First-principles data

We ran r2SCAN on Ra₃Cr₂H₁₂ (radium chromium hydride) (space group P-3m1) and found that its Cr–H nearest-neighbor distance is 1.72 Å and its Ra–H nearest-neighbor distance is 2.76 Å.
We ran r2SCAN+rVV10 on C10H9BrO5 (space group P-1) and found that its C–H nearest-neighbor distance is 1.08 Å, its C–O nearest-neighbor distance is 1.21 Å, its minimum C–C interatomic distance is 1.37 Å and its C–Br nearest-neighbor distance is 1.89 Å.
We ran r2SCAN on SrPt3As (space group P4mm) and found that its Pt–As nearest-neighbor distance is 2.36 Å and its Sr–Pt nearest-neighbor distance is 3.07 Å.
When intermetallic SrPd₄CuSn₂ (space group R-3m) is calculated with r2SCAN, the Pd–Cu nearest-neighbor distance is 2.51 Å, the Pd–Sn nearest-neighbor distance is 2.65 Å and the Sr–Pd nearest-neighbor distance is 3.27 Å.